First-principles data

r²SCAN run on Sn7GeO16 (Immm, orthorhombic) finished: r2SCAN-BTE phonon thermal conductivity at 300 K, maximised over all directions = 28.89 W/m-K
HSE run on MgBeSe2 (Pna21, orthorhombic) finished: calculated smallest direct gap = 4.16 eV
r2SCAN+rVV10 run on defect chalcopyrite mercury thiogallate (I-4, tetragonal), (102) surface finished: surface energy = 0.66 J/m²
r2SCAN, of the electrons alone, at long wavelengths run on silver niobate (R3c, rhombohedral) finished: Δn = 0.138, refractive index = 2.462